Calculated properties

[DFT (r2SCAN)] rhombohedral ordered Ge0.25Si0.75(10-11) surface in R-3m: E_surf = 1.46 J m-2
[DFT (PBEsol)] hexagonal Ti3SiB4(0001) surface in P-6m2: E_surf = 2.95 J m-2
[r2SCAN+rVV10] cubic Ru2ZrGe(331) surface in Fm-3m: E_surf = 2.71 J m-2
[DFT (r2SCAN)] Li11Nb12O36 in P1, (114) surface (remark: perhaps lowered by a distortion): E_surf = 0.83 J m-2
[DFT (r2SCAN)] tetragonal ZnGa2SnN4(102) surface in I-4: E_surf = 1.88 J m-2
[DFT (r2SCAN)] Hg3V2O6 in C2/m, (20-1) surface: E_surf = 0.25 J m-2
[DFT (r2SCAN)] rhombohedral LiBeP(0001) surface in R3m: E_surf = 0.55 J m-2
[DFT (r2SCAN)] hexagonal Re2C(0001) surface in P6_3/mmc: E_surf = 3.69 J m-2
[DFT (r2SCAN)] rhombohedral Be2Ga3BO8(0001) surface in R3: E_surf = 1.37 J m-2
[r2SCAN+rVV10] CuTe in Fm-3m, (211) surface: E_surf = 0.32 J m-2
[DFT (r2SCAN)] orthorhombic Pd3Zn4(001) surface in Immm: E_surf = 1.07 J m-2
[DFT (r2SCAN)] SmNi2P2 in I4/mmm, (001) surface, no spin: E_surf = 1.42 J m-2
[DFT (r2SCAN)] cubic Fe8Co7Pd(210) surface in Pm-3m: E_surf = 2.65 J m-2
[DFT (r2SCAN)] tetragonal Cu4AlS5(312) surface in I-4: E_surf = 0.62 J m-2
[r2SCAN+rVV10] orthorhombic La5Zn2O2(011) surface in Ima2: E_surf = 0.97 J m-2
[DFT (r2SCAN)] monoclinic CsMnGaF7(100) surface in C2 (remark: perhaps lowered by a distortion): E_surf = 0.49 J m-2
[r2SCAN+rVV10] tetragonal PbSe3(101) surface in P-42_1m: E_surf = 0.37 J m-2
[r2SCAN+rVV10] tetragonal CsAsTe(110) surface in P-42_1c: E_surf = 0.21 J m-2
[DFT (r2SCAN)] cubic Pb3CdO4(111) surface in P-43n (remark: perhaps lowered by a distortion): E_surf = 0.07 J m-2
[DFT (r2SCAN)] rock salt YN(100) surface in Fm-3m: E_surf = 1.13 J m-2
[DFT (r2SCAN)] MnGa2SnN4 in I-42m, (111) surface (remark: may be polar): E_surf = 1.57 J m-2
[DFT (r2SCAN)] Na2ZnSn4Ge in Cc, (112) surface (remark: may be polar): E_surf = 0.57 J m-2
[r2SCAN+rVV10] half-Heusler TiNiGe in F-43m, (331) surface, no spin (remark: may be polar): E_surf = 2.65 J m-2
[DFT (r2SCAN)] half-Heusler LiAlGe(110) surface: E_surf = 0.88 J m-2